First-principles data

r²SCAN run on Tl4Ba3O9 [R3, no. 146] finished: electron effective mass in the ab plane = 0.32 m_e, electron m* (∥ c) = 0.27 m_e
r2SCAN+rVV10 run on C4H18B10N2 [C2/c, no. 15] finished: electron effective mass m_e* at 5° from c = 4.5 m_e